First-principles data

[RPA@r²SCAN] tetragonal MoCo2Ti (I-4m2, tetragonal), pressurized to 10 GPa: ΔH relative to I4/mmm = 46.42 meV per atom